{"compound": "ordered W₀.₅Mo₀.₅Te₂", "space_group": "C2/m", "method": "PBE+D3(BJ)", "lattice constant a [Å]": 28.06, "lattice constant b [Å]": 3.498, "lattice constant c [Å]": 6.060, "density [g/cm³]": 9.036, "mean distance to the nearest neighbour [Å]": 2.718, "β of the conventional cell [°]": 102.5}